Calculated properties

Task: estimate the r2SCAN+rVV10 result for a surface Hf atom (bonded to 6 O, and to S of the adsorbate; 1.8 Å below the adsorbate-free surface's top heavy atom) beside intact adsorbed H2S on hydroxyl-covered monoclinic HfO2(-111) with OH densities of 2.3 nm⁻² (terminal) and 2.3 nm⁻² (bridging) (surface coverage 0.76 nm⁻²).
Answer: d_min(Hf–O) 2.04 angstrom, longest Hf–O bond 2.24 angstrom and bond length between surface Hf and adsorbate S 2.82 angstrom